With HSE06-D3(BJ) on r2SCAN+rVV10 geometries, we obtain for bilayer ZnCl2 in the CdI2 structure, parallel, AbC BcA stacked (stacking notation starts at the bottom, capitals mark anions) (remark: not checked against measurements; sensitive to the layer spacing, which this method didn't relax) an energy relative to AbC AbC stacking of 1.31 meV per unit cell. Calculations on a parallel bilayer of MgCl2 on SnS2 in AbC CaB stacking (sites lettered from the bottom, anions in capitals, strained to a common lattice) with r2SCAN+rVV10 (remark: not checked against measurements) yield an energy relative to AbC AbC stacking of 52.76 meV per unit cell, an interlayer spacing between the facing atomic planes of 3.738 Å and an electrostatic potential step (vacuum above minus below) of 33.5 mV. With rev-vdW-DF2, we obtain for a bilayer of BiTeCl (Cl-Bi-Te from the bottom) on BiTeCl (Te-Bi-Cl from the bottom) in AbC BcA stacking (stacking notation starts at the bottom, capitals mark anions) (remark: not checked against measurements; sensitive to the choice of valence shells) an energy relative to AbC AbC stacking of -5.61 meV per unit cell and an interlayer spacing between the facing atomic planes of 2.673 Å. Calculations on a HfSSe (S-Hf-Se from the bottom) on HfSe2 bilayer with the HfSe2 layer on AbC and the HfSSe layer on BcA sites (stacking written from the bottom layer up, anion sites capitalized, lattice mismatch fully accommodated by strain) with HSE06-D3(BJ) on r2SCAN+rVV10 geometries (remark: not checked against measurements; sensitive to the layer spacing, which this method didn't relax) yield an energy relative to AbC AbC stacking of 33.19 meV per unit cell.